Simulation summary

When CdMg5S5Se (space group P3m1, trigonal) is calculated with r2SCAN, the directional harmonic mean hole mass ⟨1/m_h*⟩⁻¹ is 0.730 m₀.
When Li2AgPSe2S2 (space group Fmm2, orthorhombic) is calculated with EV93, the directional harmonic mean hole mass ⟨1/m_h*⟩⁻¹ is 1.104 m₀.
We ran r²SCAN+D3(BJ)-ATM on NaAlPoTe (space group Ima2) (remark: doubtful) and found that its directional harmonic mean hole mass ⟨1/m_h*⟩⁻¹ is 0.626 m₀.
We ran r2SCAN on SnPb3Se3Te (space group R3m, rhombohedral) (remark: doubtful) and found that its directional harmonic mean hole mass ⟨1/m_h*⟩⁻¹ is 0.641 m₀.